First-principles data

DFT (r2SCAN) gives ScNi2As (P6_3/mmc) a mass density of 7.02 g/cm³, an energy relative to competing phases of 129 meV atom⁻¹, a crystal binding energy relative to isolated atoms of 4.74 eV atom⁻¹ and an electronic density of states at the Fermi level N(E_F) of 0.45 per eV per atom.
r²SCAN+rVV10 gives NiSbTe (P2_13) a mass density of 8.14 g/cm³, an energy relative to competing phases of 25 meV atom⁻¹, a crystal binding energy relative to isolated atoms of 3.63 eV atom⁻¹ and an electronic density of states at the Fermi level N(E_F) of 0.46 per eV per atom.
Experiment gives FeO (Fm-3m) a density of 5.86 g/cm³ (298 K). r²SCAN+U predicts that iron(II) oxide (I4_1md) has a mass density of 5.97 g/cm³ and an energy relative to competing phases of 240 meV atom⁻¹.
r²SCAN+rVV10 predicts that TlVF3 (Pm-3m) has a mass density of 7.23 g/cm³, an energy relative to competing phases of 16 meV atom⁻¹ and a crystal binding energy relative to isolated atoms of 4.64 eV atom⁻¹.
DFT (r2SCAN) predicts that RbScCl3 (P6_3/mmc) has a mass density of 2.88 g/cm³, a crystal binding energy relative to isolated atoms of 3.98 eV atom⁻¹ and an electronic density of states at the Fermi level N(E_F) of 0.33 per eV per atom.
r²SCAN+D4 gives SbBO3 (P2_1) a mass density of 4.31 g/cm³ and an energy relative to competing phases of 57 meV atom⁻¹.
r²SCAN+D4 predicts that yttrium oxybromide (I4/mmm) has a mass density of 4.40 g/cm³ and an energy relative to competing phases of 18 meV atom⁻¹.
r²SCAN+rVV10 gives TlBr2 (I4_1/a) a mass density of 5.73 g/cm³ and a crystal binding energy relative to isolated atoms of 2.48 eV atom⁻¹.
DFT (r2SCAN) predicts that LuZrNi4 (F-43m) has a mass density of 9.89 g/cm³, an energy relative to competing phases of 36 meV atom⁻¹, a crystal binding energy relative to isolated atoms of 5.19 eV atom⁻¹ and an electronic density of states at the Fermi level N(E_F) of 0.78 per eV per atom.
DFT (r2SCAN) predicts that LiMn2SnN (P4/mmm) has a mass density of 6.17 g/cm³, an energy relative to competing phases of -4 meV atom⁻¹, a crystal binding energy relative to isolated atoms of 3.65 eV atom⁻¹ and an electronic density of states at the Fermi level N(E_F) of 0.36 per eV per atom.
DFT (r2SCAN) predicts that HfTi2H4 (Fd-3m) has a mass density of 7.06 g/cm³, an energy relative to competing phases of -15 meV atom⁻¹, a crystal binding energy relative to isolated atoms of 4.08 eV atom⁻¹ and an electronic density of states at the Fermi level N(E_F) of 0.06 per eV per atom.
DFT (r2SCAN) gives KNaTi2O4 (R-3m) a mass density of 3.98 g/cm³, an energy relative to competing phases of 68 meV atom⁻¹, a crystal binding energy relative to isolated atoms of 5.47 eV atom⁻¹ and an electronic density of states at the Fermi level N(E_F) of 0.25 per eV per atom.
DFT (PBE) predicts that La3Ta2N6 (I4/mmm) has a mass density of 8.50 g/cm³, a crystal binding energy relative to isolated atoms of 6.91 eV atom⁻¹ and an electronic density of states at the Fermi level N(E_F) of 0.19 per eV per atom.
r²SCAN+rVV10 predicts that SrMgSiS4 (I-4) has a mass density of 2.75 g/cm³ and a crystal binding energy relative to isolated atoms of 4.52 eV atom⁻¹.
r²SCAN+rVV10 gives KAl(CO3)2 (R-3c) a mass density of 2.77 g/cm³, an energy relative to competing phases of -85 meV atom⁻¹ and a crystal binding energy relative to isolated atoms of 5.85 eV atom⁻¹.
Experimentally, Cu2Mn3O8 (C2/m) has a density of 5.23 g/cm³ (monoclinic, single crystal, directly measured density, not X-ray). r²SCAN+U gives Cu2Mn3O8 (C2/m) a mass density of 5.33 g/cm³ and an energy relative to competing phases of 13 meV atom⁻¹.
DFT (r2SCAN) gives KBe2H5 (P321) a mass density of 1.14 g/cm³, an energy relative to competing phases of -3 meV atom⁻¹ and a crystal binding energy relative to isolated atoms of 2.75 eV atom⁻¹.
DFT (r2SCAN) gives LiLaTiO4 (P4/nmm) a mass density of 4.98 g/cm³, an energy relative to competing phases of 23 meV atom⁻¹ and a crystal binding energy relative to isolated atoms of 6.39 eV atom⁻¹.
DFT (r2SCAN) predicts that CaPt (Pm-3m) has a mass density of 9.39 g/cm³, an energy relative to competing phases of 50 meV atom⁻¹, a crystal binding energy relative to isolated atoms of 4.80 eV atom⁻¹ and an electronic density of states at the Fermi level N(E_F) of 0.24 per eV per atom.
As measured, Na3PO4 (P-421c) has a cohesive energy of 3550.7 kJ/mol (298 K). DFT (r2SCAN) gives trisodium phosphate (P-43n) a mass density of 2.66 g/cm³, an energy relative to competing phases of 46 meV atom⁻¹ and a crystal binding energy relative to isolated atoms of 4.57 eV atom⁻¹.
DFT (PBE) predicts that HfV2H (P6_3/mmc) has a mass density of 8.93 g/cm³, an energy relative to competing phases of 75 meV atom⁻¹, a crystal binding energy relative to isolated atoms of 4.98 eV atom⁻¹ and an electronic density of states at the Fermi level N(E_F) of 1.36 per eV per atom.
r²SCAN+rVV10 gives RbMgSb (P4/nmm) a mass density of 3.83 g/cm³, an energy relative to competing phases of -116 meV atom⁻¹ and a crystal binding energy relative to isolated atoms of 2.55 eV atom⁻¹.
DFT (r2SCAN) gives GdAg4In (P63mc) a mass density of 9.63 g/cm³, a crystal binding energy relative to isolated atoms of 3.21 eV atom⁻¹ and an electronic density of states at the Fermi level N(E_F) of 0.121 per eV per atom.
DFT (PBE) gives Rb2CrMoF6 (Fm-3m) a mass density of 4.24 g/cm³, an energy relative to competing phases of 358 meV atom⁻¹, a crystal binding energy relative to isolated atoms of 4.09 eV atom⁻¹ and an electronic density of states at the Fermi level N(E_F) of 0.10 per eV per atom.